Simulation summary

When a threefold-coordinated Ge atom with one dangling bond and three Ge neighbours, near the interface between GeO2 and Ge(110) (0.8 Å into the Ge from interface 2, total charge 0, reaction: Ge• + H2 → Ge-H + H) is calculated with r²SCAN (remark: one path at one site in one model; the released atom ends up bonded, not free; not checked against measurements), the E_IS − E(DB⁰) − E(H2, gas) is 0.31 eV, the E_TS − E(DB⁰) − E(H2, gas) is 1.59 eV and the FS energy referenced to the separated reactants, neutral dangling bond and gas-phase H2 is 0.71 eV.